First-principles data

substitutional Cu on the Mo site in amorphous MoN, mean of the per-site values | RPBE on r²SCAN geometries (remark: not checked against measurements; a learned potential made the glass; other atoms move most in some hops; sites were chosen for an easy hop of the host's atom) | barrier to hop into a neighbouring Mo vacancy: 0.34 eV